Ca₃SnO(110) on a Rb₂O(110) substrate, coincidence cell 3 was studied in r2SCAN+rVV10, where its work of separation per unit area equals 1.09 J/m², its minimum atom–atom distance between film and substrate equals 2.17 Å and its interface dipole equals 1.51 eV.

Within r2SCAN+rVV10, Pnma GeS(001) on Fd-3m Si(100) is found to have a work of separation per unit area of 0.980 J/m², a minimum atom–atom distance between film and substrate of 2.14 Å and an interface dipole of -0.0785 eV.